With PBE, we obtain for AlC5Si2Ta3 (Cm) (remark: doubtful: it includes the strain energy of another functional's geometry) a mixing energy relative to Ta3Si3C5 and Ta3Al3C5 in the Cm structure of 65.99 meV atom⁻¹.